Ba3MgTe2O9 (P-3m1) by r2SCAN meta-GGA → computed E_g (with SOC) 0.00 eV